pristine Mo(110), C atom (bonded to 3 H and S) of intact adsorbed MeSH, coverage 0.89 × 10¹⁴ cm⁻²
functional: PBEsol ΔSCF on r²SCAN+rVV10 geometries
remark: not checked against measurements; at best metastable, as a reacted form is lower
core-level C 1s binding-energy shift (relative to C bonded to 3 H and S in gaseous MeSH, after adding the adsorbate-free surface's work function): -1.84 eV

OH-terminated α-cristobalite SiO2(101) bearing 4.9 single Si–OH groups per square nanometer, C atom (in a molecule with no bond to the surface; bonded to O and 2 C; one of 2 alike) of intact adsorbed acetylacetone (enol), coverage 0.61 × 10¹⁴ cm⁻²
functional: HSE06 ΔSCF on r²SCAN+rVV10 geometries
remark: not checked against measurements
C 1s photoelectron peak shift on the binding-energy scale, measured from C bonded to O and 2 C in Hacac vapour with heavy neighbours 1.25, 1.43 and 1.50 Å away: 0.33 eV

OH-terminated amorphous Al2O3 (7.2 OH nm⁻²), C atom (bonded to 3 H and N; one of 4 alike) of intact adsorbed SiH2(NMe2)2, coverage 0.90 × 10¹⁴ cm⁻²
functional: PBEsol ΔSCF on r²SCAN+rVV10 geometries
remark: not checked against measurements; one small patch, and a learned potential made the glass; the surface is metastable, as it has a lower form
core-level C 1s binding-energy shift (relative to C bonded to 3 H and N in gaseous SiH2(NMe2)2): -0.23 eV

Ir(111), with a quarter layer of O in fcc hollows (2×2), C atom (bonded to 2 H, C and Ga; one of 3 alike) of intact adsorbed GaEt3, coverage 0.98 per nm²
functional: r²SCAN ΔSCF on r²SCAN+rVV10 geometries
remark: not checked against measurements; at best metastable, as a reacted form is lower
core-level C 1s binding-energy shift (relative to C bonded to 2 H, C and Ga in gaseous GaEt3, after adding the adsorbate-free surface's work function): -0.99 eV
initial-state part of the C 1s shift (relative to C bonded to 2 H, C and Ga in gaseous GaEt3, after adding the adsorbate-free surface's work function): 0.87 eV
final-state (screening) part of the C 1s shift (relative to C bonded to 2 H, C and Ga in gaseous GaEt3, after adding the adsorbate-free surface's work function): -1.86 eV

β-trisilicon tetranitride, Si–C defect pair (Si_{N}–C_{N}), charge 0, on the N site with 3 Si at 1.73 Å, atom: C with 4 Si at 1.86 to 1.93 Å, part of the defect
functional: PBEsol ΔSCF on r²SCAN geometries
remark: such values missed their lab check
ΔEB(C 1s) relative to C_Si (q = 0): -6.31 eV

pristine Co(0001), C atom (in C6H15NSi; bonded to H, N and 2 C; one of 2 alike) of reacted SiH3(NiPr2) (split into C6H15NSi (on Co) and 2 × H (on Co)), coverage 1.19 × 10¹⁴ cm⁻²
functional: RPBE ΔSCF on r²SCAN+rVV10 geometries
remark: not checked against measurements; other products may be lower; the hole is probably overscreened in this small cell
core-level C 1s binding-energy shift (relative to C bonded to H, N and 2 C in gaseous SiH3(NiPr2), after adding the adsorbate-free surface's work function): -0.53 eV

pristine Ru(0001), C atom (bonded to 2 H and 2 C; one of 2 alike) of intact adsorbed butanal, coverage 0.99 × 10¹⁴ cm⁻²
functional: r²SCAN ΔSCF on r²SCAN+rVV10 geometries
remark: not checked against measurements
core-level C 1s binding-energy shift (relative to C bonded to 2 H and 2 C in gaseous butanal, 1.50 and 1.52 Å from its heavy neighbours, after adding the adsorbate-free surface's work function): -1.40 eV
initial-state part of the C 1s shift (relative to C bonded to 2 H and 2 C in gaseous butanal, 1.50 and 1.52 Å from its heavy neighbours, after adding the adsorbate-free surface's work function): 0.94 eV
final-state (screening) part of the C 1s shift (relative to C bonded to 2 H and 2 C in gaseous butanal, 1.50 and 1.52 Å from its heavy neighbours, after adding the adsorbate-free surface's work function): -2.34 eV

bare monoclinic ZrO2(-111), C atom (bonded to 3 H and N; C-N 1.45 Å; one of 7 alike) of intact adsorbed Hf(NMe2)4, coverage 0.75 per nm²
functional: PBEsol ΔSCF on r²SCAN+rVV10 geometries
remark: not checked against measurements
C 1s core-level shift with respect to C bound to 3 H and N in gas-phase Hf(NMe2)4: -0.46 eV